Task: estimate the vdW-DF-cx result for rock-salt calcium telluride in No. 225 (+3% biaxial strain in the (110) plane).
Answer: energy relative to the unstrained structure 13.07 meV per atom and avg. in-plane stress (+ = tension) 2.177 GPa

Q: What does LAK give for tetragonal ZnCuYLa in No. 99 (on the lattice of LaYAuZn)?
A: The electronic density of states near the Fermi level (within about 0.2 eV) is 0.952 states/eV per atom and the ⟨v_F⟩ is 2.998 10⁵ m/s.

Task: estimate the DFT-r2SCAN result for monoclinic AgBSe2 in No. 9 (at 4 GPa) (remark: doubtful: this method may have relaxed the cell to another structure than the given one).
Answer: lowest q = 0 optical phonon frequency ν_opt (minus sign if imaginary) 32.88 cm^-1 and average high-frequency dielectric constant 7.942

Q: What does DFT-PBEsol give for RhNiCu in P3m1 (remark: without LO-TO splitting)?
A: The top zone-centre optical mode is 272 cm^-1.

Q: What does DFT-HSE06 give for monoclinic Ga2Fr2Sb2O in No. 12?
A: The volume is 32 Å³/atom.

Task: estimate the DFT-HSE06 result for orthorhombic Mg2BaSeS2 in No. 71 (-1.5% uniaxial strain along [001]).
Answer: calculated energy band gap 2.7 eV

Q: What does DFT-PBEsol give for rhombohedral Zn4HgSSe4 in No. 160?
A: The formation energy from the elements is -0.6 eV atom⁻¹.

Q: What does DFT (LDA) give for rhombohedral Zn3Hg2Pb2Te7 in No. 160?
A: The average electron effective mass is 0.14 m_e.